Calculated properties

- gaseous SiMe3(OEt)⁺, doublet, cation of: ethoxytrimethylsilane: ωB97X-D3(BJ) center-to-ligand d_min(Si–C) 1.839 Å, longest centre–ligand distance r_max(Si–C) 2.167 Å, d(Si–O) 1.602 Å, minimum bond angle θ(C–Si–C) 101 deg, largest C–Si–C bond angle 121 deg, C-Si-O bond angle (min.) 96 deg
- alpha-quartz SiO2 (space group P3221), Ge on Si's site, charge -1, spin 1/2, about C1 symmetry, nucleus: Ge with 4 O at 1.80 to 1.92 Å, part of the defect and with the most spin: r2SCAN on HSE06 geometries (remark: a lower, rearranged state exists) C_Q(⁷³Ge) 34.5 MHz, site spin magnetisation (Voronoi-cell integration) 0.446 electrons
- gas-phase dissociative electron attachment e⁻ + Si(nPr)F2 → SiF2 + nPr⁻: PBE0-D3(BJ)//ωB97X-D3(BJ) (remark: not checked against measurements) E_th (thermochemical, 0 K) 1.95 eV
- gas-phase dissociative ionization e⁻ + CuCp(C2H4) → CuCp + C2H4⁺ + 2 e⁻: r2SCAN-D4//ωB97X-D3(BJ) (remark: not checked against measurements) E_th (thermochemical, 0 K) 12.41 eV
- gaseous CF3CH2OH, name: 2,2,2-trifluoroethanol: ωB97M-V//ωB97X-D3(BJ) (remark: not checked against measurements; the ion is at best metastable) adiabatic EA with the anion optimized to a complex of weakly interacting fragments -0.32 eV
- amorphous InGaZnO4 of low density (4.75 g/cm³), O atom (bonded to 2 Ga and 1 Zn at 1.89 to 1.96 Å), defect-free, quenched sample 5: LAK on r2SCAN geometries (remark: such values missed their lab check; a learned potential made the glass) ¹⁷O C_Q 3.07 MHz
- oxygen interstitial defect in amorphous In-Ga-Zn oxide of metal composition In:Ga:Zn = 4:2:3, ε_F at the CBM, chemical potential from ½O2, site with a peroxo group for q = 0, binding Ga (1.92 Å) and Zn (2.08 Å) through one O, and two Zn (1.94, 1.99 Å) through the other: HISS (remark: a learned potential made the glass; not checked against measurements, and a related check on crystals missed; one site in one model) E_f (q = 0) 1.05 eV, E_f (q = -2) -1.45 eV
- two-atom system of uncharged Kr and Hg in free space, lowest-lying state found, rV(r)/(Z_1Z_2) in atomic units: scalar-relativistic r2SCAN (remark: not checked against measurements) V(r)/[Z₁Z₂e²/(4πε₀r)] at a separation of 0.35 Å 0.0830, V(r)/[Z₁Z₂e²/(4πε₀r)] at a separation of 0.4 Å 0.0655, V(r)/[Z₁Z₂e²/(4πε₀r)] at a separation of 0.45 Å 0.0520, V(r)/[Z₁Z₂e²/(4πε₀r)] at a separation of 0.5 Å 0.0411, V(r)/[Z₁Z₂e²/(4πε₀r)] at a separation of 0.6 Å 0.0265, V(r)/[Z₁Z₂e²/(4πε₀r)] at a separation of 0.7 Å 0.0180